DFT results

Q: What does r2SCAN meta-GGA give for a sheet of FeCl3 (remark: not the ground state)?
A: The magnetization M is 1.2 μ_B/atom.

Task: estimate the DFT (PBEsol) result for CdCu2O3 [P3m1] (+1.6% biaxial strain parallel to (0001), zero out-of-plane strain).
Answer: magnetization M 0.1 μ_B/atom